Computed values

crystal & theory & remark & result \\
\hline
a-As$_{26}$Ge$_{16}$Se$_{58}$ & r2SCAN with HSE06's shift & a learned potential made the glass & refractive index at 1550 nm 2.705 \\
a-Si$_{15}$Se$_{85}$ & r2SCAN with HSE06's shift & a learned potential made the glass & refractive index at 1550 nm 2.357 \\
amorphous 64.1SnO$_{2}$–27.2ZnO–4.9In$_{2}$O$_{3}$–3.8Ga$_{2}$O$_{3}$ (mol%) & r2SCAN+rVV10 & a learned potential made the glass & density 6.447 g/cm³; Young's modulus 129 GPa; mean coordination of the cations 5.47; mean bond length 2.056 Å; formation energy -1.74 eV/atom \\
amorphous 59.8Ga$_{2}$O$_{3}$-27.1In$_{2}$O$_{3}$-13.1SnO$_{2}$ (mol%) & r2SCAN+rVV10 & a learned potential made the glass & density 5.875 g/cm³; Young's modulus 116 GPa; mean coordination of the cations 5.02; mean bond length 1.996 Å; formation energy -1.92 eV/atom \\
amorphous Ga15Si9Ge7Te69 & r2SCAN+D3 & a learned potential made the glass & formation energy -0.0713 eV/atom \\
amorphous 37Ta$_{2}$O$_{5}$–13.7SiO$_{2}$–49.3TeO$_{2}$ (mol%) & r2SCAN with HSE06's shift & a learned potential made the glass & computed Tauc gap 4.11 eV; refractive index at 633 nm 2.061 \\
amorphous 49.3In$_{2}$O$_{3}$–34.3SnO$_{2}$–16.4ZrO$_{2}$ (mol%) & r2SCAN+rVV10 & a learned potential made the glass & density 6.674 g/cm³; Young's modulus 117 GPa; mean coordination of the cations 5.75; mean bond length 2.132 Å; formation energy -2.01 eV/atom \\
amorphous 52.2Ta$_{2}$O$_{5}$–24.8Al$_{2}$O$_{3}$–23GeO$_{2}$ (mol%) & r2SCAN+rVV10 & a learned potential made the glass & density 6.121 g/cm³; Young's modulus 91.2 GPa; mean coordination of the cations 5.07; mean bond length 1.889 Å; formation energy -2.90 eV/atom \\